formula  symmetry  method  result
Nb36Ga17C18As  P-6m2  r2SCAN meta-GGA  bulk modulus B$_{0}$ 189 GPa
WO(SO$_{4}$)$_{2}$  No. 14  r2SCAN meta-GGA  magnetic moment 0.00 Bohr magnetons per atom